{"compound": "amorphous SiO2 surface bearing 4.1 OH groups per nm²", "system": "bis(ethylcyclopentadienyl)ruthenium adsorbed on a full inhibitor layer of trimethoxy(propyl)silane (bound by Si(nPr)(OMe)3 + H* → SiC5H13O2* + CH4O; 2.8 per nm²), less one molecule per cell,, 1.45 nm² supercell", "method": "r2SCAN+rVV10", "remark": "one patch of a glass that a learned potential made; the slab has a lower form", "closest approach of the molecule's H to any inhibitor O atom [angstrom]": 2.30, "height of the precursor Ru atom above the topmost heavy atom of the undisturbed layer [angstrom]": 0.5, "Bader net charge of the adsorbate [e]": 0.02}